SiO2 (space group C2/c) was studied in PBEsol+D3 (remark: doubtful: it relaxed to a cell whose proportions differ from the given one's by over 8%), where its mean electron mass equals 0.71 electron masses. As measured, SiO2 (amorphous) has an electron mass of 0.5 m_e (film, tunnelling effective mass, thermally grown thin oxide, Fowler-Nordheim tunnelling).